Simulation summary

Experiment gives SiF4 (body-centred cubic, I-43m) at ambient pressure a = 5.41 Å (X-ray powder diffraction). With r2SCAN+D3(BJ), we obtain for cubic SiF4 in No. 217 (external pressure of 2 GPa) (remark: doubtful) a lattice parameter a of 5.083 Å and a ΔV/V0 of -11.40 %.